[HSE] CGeHf₆Si₂Ta₂ (C2): calculated bandgap energy = 0.00 eV
[PBEsol+U] AmCl₃ (P6₃/m), (0001) surface plane, slab thickness = 8.2 Å: largest on-site spin moment = 6.138 μ_B
[GGA-PBEsol] Te₄Ti₅ (I4/m): density of states within about 0.4 eV of the Fermi energy = 0.820 states/eV per atom
[r²SCAN] AsBaPPd₂ (I4/mmm): density of states within about 0.4 eV of the Fermi energy = 0.376 states/eV per atom
[r²SCAN] Co₂RhTa (P4/mmm), Ni_Rh, doped with 25% nickel: a-axis length = 3.705 Å, c-axis lattice parameter = 3.633 Å, avg. dopant–NN distance (12 neighbors) = 2.575 Å, relative variation of the volume per atom = -1.706 %
[HSE] Al₃C₄FeLa₄N₄ (I4̄2m): calculated bandgap energy = 0.00 eV
[PET-OMat-S (machine-learned potential)] Ta3NbCo8 (P-4m2), neutral Nb-on-Ta antisite (next to 12 Co and 4 Ta), 24-atom cell, from the pure elements: formation energy = 0.21 eV
[HSE] Ba₂IrO₄ (I4/mmm), K_Ba, on 1 of 10 sublattice sites (remark: doubtful: the run may have ended in a false, metastable or unconverged electronic or spin state): density of states within about 0.4 eV of the Fermi energy = 0.373 states/eV per atom
[HSE] LaO₈P₂Ti (C2), N_O (site 4 of 4), on 1 of 32 sublattice sites (remark: doubtful): calculated max. energy gap near E_F = 2.537 eV
[r2SCAN+rVV10] Co₂Sb₃ (R3̄c), (101̄1) surface plane, slab thickness = 5.2 Å: electron work function = 4.60 eV
[r²SCAN] Ga₅InMg₆ (C2/m), (010) surface plane, slab thickness = 12.9 Å: surface energy = 0.73 J m⁻²
[AM05] BMgNi₃ (Pm3̄m) (remark: doubtful: the average over energy may be far from the value at the Fermi level itself, and can even change the other way): density of states within about 0.4 eV of the Fermi energy = 0.548 states/eV per atom
[r2SCAN+rVV10] B₂MoNi (P2₁/m), (010) surface plane, slab thickness = 9.1 Å: density of states within about 0.2 eV of the Fermi energy = 0.347 states/eV per atom
[r²SCAN] BaNiO3 (P63mc), Cd substituting for Ni, 1 in 6 (remark: doubtful): substitution energy E_sub = 3.52 eV
[r2SCAN+SOC] YRh4Si2 (P42/mnm), Sb substituting for Si, 1 in 8 (remark: doubtful: it includes the strain energy of another functional's geometry): substitution energy E_sub = 1.30 eV
[LDA] Ba₃Hf₂O₉V (P3̄m1) (remark: doubtful): density of states within about 0.4 eV of the Fermi energy = 0.225 states/eV per atom
[HSE] B₂GeTa₅ (Fmmm), Hf_Ta (4-fold site), on 1 of 20 sublattice sites: density of states within about 0.4 eV of the Fermi energy = 0.294 states/eV per atom
[MACE-MPA-0 (machine-learned potential)] La₈Sb₅Si (I4̄), neutral Si_Sb (site 1 of 2), 28-atom cell, chemical potentials of the pure elements: formation energy = 1.16 eV
[LDA] As₄Zr₇ (P1̄), Pb_As (site 4 of 4), on 1 of 16 sublattice sites (remark: doubtful: it includes the strain energy of another functional's geometry): substitution energy E_sub = 2.48 eV
[r²SCAN] Co2NiCu (I-4m2), (100) surface, 7.0 Å film (remark: doubtful: it includes the strain energy of another functional's geometry): surface energy = 2.24 J m⁻²
[HSE] CsLiCd3O4 (Cm), neutral Cd vacancy (site 1 of 3), 27-atom cell: net spin magnetisation per cell = 2 μ_B, largest on-site spin moment = 0.852 μ_B
[r²SCAN] In₂Pt₉Zn (P4/mmm), Cd_In, on 1 of 4 sublattice sites: density of states within about 0.4 eV of the Fermi energy = 0.726 states/eV per atom
[GGA-PBEsol] SiTa₃ (I4̄): density of states within about 0.4 eV of the Fermi energy = 0.666 states/eV per atom
[OFR2] Mo₅Ta₄ (I4/mmm): density of states within about 0.4 eV of the Fermi energy = 0.691 states/eV per atom
[r²SCAN] AlGaSb₂ (Pmm2), Pb_Ga (site 3 of 3), on 1 of 6 sublattice sites: a-axis length = 4.416 Å, b-axis lattice constant = 4.403 Å, c-axis lattice parameter = 18.63 Å, avg. dopant–NN distance (4 neighbors) = 2.935 Å, relative variation of the volume per atom = 3.473 %
[HSE] Co₄Ni (Immm), (010) surface plane, slab thickness = 7.0 Å (remark: doubtful: the cells may be in different spin or electronic states, so their differences needn't come from the stated change): total magnetic moment per atom = 1.75 μB per atom
[PET-OMat-S (machine-learned potential)] As₄GaIn₅Sb₂ (Pmm2), Sn_In (site 1 of 5), on 1 of 10 sublattice sites: substitution energy E_sub = 0.48 eV
[WC] HfPd2Ag (P4/mmm) (remark: doubtful: it includes the strain energy of another functional's geometry): E_f = -0.58 eV per atom
[rev-vdW-DF2] WCr4Ga (F-43m), Mo substituting for Cr, 1 in 16 (remark: doubtful: it includes the strain energy of another functional's geometry): substitution energy E_sub = 0.65 eV
[r²SCAN] YbCrO3 (Pnma), neutral O interstitial, 40-atom cell (remark: 4f levels left out; 4f moments left out): net spin magnetisation per cell = 24 μ_B, largest on-site spin moment = 2.830 μ_B
[r²SCAN] FrO₃Sb (P1̄), neutral V_O, 30-atom simulation cell (remark: doubtful: this method may have relaxed the cell to another structure than the given one): calculated max. energy gap near E_F = 1.804 eV, calculated energy separation between the highest filled and lowest empty states = 1.804 eV
[MEAM (force field)] FeCo5Ni12 (Cmmm) (remark: without LO-TO splitting): highest Γ-point phonon frequency = 318 cm^-1